Formula, Space group, Method, Lattice constant a [angstrom], Lattice parameter b [angstrom], Cell length c [angstrom]
indium bismuth oxide InBiO4, P2/c, r2SCAN, 4.947, 5.875, 5.394